RuIrCo in P3m1, No. 156 (-1% uniaxial strain parallel to [11-20]) was studied in PBEsol, where its mean lateral strain ε_lat equals 0.232 %.
TaTi4C5 in R-3m, No. 166 (+3% uniaxial strain parallel to [0001]) was studied in r2SCAN, where its mean lateral strain ε_lat equals -0.544 %.
Within PBEsol, Pt3In2 in P63/mmc, No. 194 (-2.25% uniaxial strain parallel to [0001]) is found to have a mean lateral strain ε_lat of 0.424 %.
Within r2SCAN, Nb2MoN3 in P-6m2 (-1.5% uniaxial strain along [1-100]) is found to have a mean lateral strain ε_lat of 0.384 %.
Within PBE, Zn5Se2Te3 in I-4m2 (-3% uniaxial strain along [001]) is found to have a mean lateral strain ε_lat of 1.086 %.
Within PBE, TiCoGa5 in P4/mmm (-1% uniaxial strain along [001]) is found to have a mean lateral strain ε_lat of 0.321 %.
ordered MoS1.5Se0.5 in P3m1, No. 156 (-1.5% uniaxial strain parallel to [1-100]) was studied in PBE+D3(BJ), where its mean lateral strain ε_lat equals 0.278 %.
Within PBE, CsRbFCl in P4mm (+0.5% uniaxial strain along [110]) is found to have a mean lateral strain ε_lat of -0.134 %.
Within PBEsol, Ti3Ta5C4 in P3m1, No. 156 (-1% uniaxial strain parallel to [0001]) is found to have a mean lateral strain ε_lat of 0.223 %.
ZrGeTe in P4/nmm (-1.2% uniaxial strain along [001]) was studied in PBE+D3(BJ), where its mean lateral strain ε_lat equals 0.277 %.
W2MoReS8 in P3m1, No. 156 (+2.4% uniaxial strain parallel to [11-20]) was studied in PBE+D3(BJ), where its mean lateral strain ε_lat equals -0.423 %.
ordered Mg0.375Cd0.25Zn0.375O in P3m1, No. 156 (+3% uniaxial strain parallel to [1-100]) was studied in PBE, where its mean lateral strain ε_lat equals -1.004 %.